Computed values

wurtzite AlN (space group P6$_{3}$mc), ($\mathrm{Mg_{Al}}$ + $\mathrm{Y_{Al}}$) complex, charge +1, spin 1, about C1 symmetry, nucleus: Al with 4 N at 1.86 to 1.90 Å, 3.31 Å from the atom with the most spin by r2SCAN on HSE06 geometries (remark: the isotropic part lacks core polarization) => isotropic hyperfine parameter a for ²⁷Al -13.0 MHz, b(²⁷Al) = (A$_{∥}$ − A$_{iso}$)/2 0.35 MHz